DFT results

When Si substitutional at the S site of freestanding single-layer 2H-MoS2 is calculated with HSE06 (remark: not checked against measurements), the formation energy when neutral (from diamond-structure Si and α-S) is 3.69 eV. When a single Pd atom adsorbed on free-standing pentagonal PdS2 monolayer is calculated with rev-vdW-DF2 (remark: not checked against measurements), the ΔHf(q = 0) vs fcc Pd is 1.60 eV, the E^f(q = 0) at the S-rich limit is 2.18 eV and the E^f(q = 0) at the Pd-rich limit is 1.60 eV. When Re on W's site beside O on Se's site in free-standing monolayer 2H-WSe2 is calculated with r2SCAN+rVV10 (remark: not checked against measurements), the formation energy when neutral (from hcp Re, O2 gas, bcc W and solid Se) is -0.06 eV. When sulfur occupying one tungsten site in a single layer of 2H-WS2 in vacuum with both in-plane lattice constants expanded by 2% is calculated with rev-vdW-DF2 (remark: not checked against measurements), the formation energy when neutral (from α-S and bcc W) is 5.38 eV, the E^f(q = 0) at the W-rich limit is 6.61 eV and the E^f(q = 0) at the S-rich limit is 2.93 eV. When Cd_In defect in a free-standing InSe monolayer is calculated with rev-vdW-DF2 (remark: not checked against measurements), the formation energy when neutral (from hcp Cd and solid In) is 0.89 eV. We ran HSE06 on a vacancy of Mo beside an adatom of H in free-standing monolayer 2H-MoSe2 (remark: not checked against measurements) and found that its formation energy when neutral (from H2 gas and bcc Mo) is 6.24 eV. We ran HSE06 on Au substitutional at the Mo site of freestanding single-layer 2H-MoTe2 (remark: a lower bound, as the guest's own compounds aren't counted; not checked against measurements) and found that its neutral dopant formation energy in Mo-rich conditions with fcc Au as the dopant reference is 3.50 eV and its neutral dopant formation energy in Te-rich conditions with fcc Au as the dopant reference is 2.50 eV. When Se-site substitutional O2 in a single layer of GaSe in vacuum is calculated with HSE06 (remark: not checked against measurements), the defect formation energy in the neutral charge state, with chemical potentials set by O2 gas and solid Se is -3.42 eV. We ran HSE06 on Se-substitutional Te in freestanding ML 1T-PtSe2 (remark: a hybrid suits the metal reservoir poorly; a lower bound, as the guest's own compounds aren't counted; not checked against measurements) and found that its E_f(q = 0), Pt-rich, μ_Te = μ(solid Te) is -0.64 eV and its E_f(q = 0), Se-rich, μ_Te = μ(solid Te) is 0.14 eV. We ran rev-vdW-DF2 on Se_P in free-standing monolayer phosphorene (remark: not checked against measurements) and found that its formation energy when neutral (from solid Se and black P) is 0.90 eV and its formation energy when neutral (with P from the monolayer itself and the rest from the elements) is 1.00 eV. When single Ni adatom on a freestanding 1T-HfSe2 monolayer is calculated with r2SCAN+rVV10 (remark: not checked against measurements), the ΔHf(q = 0) vs fcc Ni is 0.83 eV. When interstitial N inside the layer of free-standing monolayer WSi2N4 is calculated with HSE06 (remark: the same atoms are lower as another defect; not checked against measurements), the defect formation energy in the neutral charge state, with the chemical potential set by N2 gas is 6.38 eV. We ran r2SCAN+rVV10 on B_N in free-standing monolayer h-BN (remark: depends on the cell's size; not checked against measurements) and found that its formation energy when neutral (from α-B and N2 gas) is 7.26 eV, its E^f(q = 0) at the B-rich limit is 4.57 eV and its E^f(q = 0) at the N-rich limit is 9.95 eV. We ran rev-vdW-DF2 on Se-substitutional Cl in freestanding ML 1T-SnSe2 (remark: depends on the cell's size; not checked against measurements) and found that its defect formation energy in the neutral charge state, with chemical potentials set by Cl2 gas and solid Se is -1.11 eV. When S-substitutional B in freestanding ML 1T-SnS2 is calculated with HSE06 (remark: the same atoms are lower as another defect; a lower bound, as the guest's own compounds aren't counted; not checked against measurements), the neutral-state formation energy at Sn-rich chemical potentials, with alpha-phase boron as the B source is 4.18 eV and the neutral-state formation energy at S-rich chemical potentials, with alpha-phase boron as the B source is 4.86 eV. We ran rev-vdW-DF2 on an adatom of Cl on free-standing monolayer SnS (puckered) (remark: not checked against measurements) and found that its defect formation energy in the neutral charge state, with the chemical potential set by Cl2 gas is -0.90 eV. We ran HSE06 on single F adatom on a freestanding 1T-ZrS2 monolayer (remark: depends on the cell's size; not checked against measurements) and found that its defect formation energy in the neutral charge state, with the chemical potential set by F2 gas is -1.24 eV.